{"formula": "Sn2PtS4Se2", "sg": "C2/m, no. 12", "case": "biaxial ε_∥ = -0.5%, (100) plane", "xc": "r²SCAN", "calculated direct gap E_g,dir [eV]": 1.343}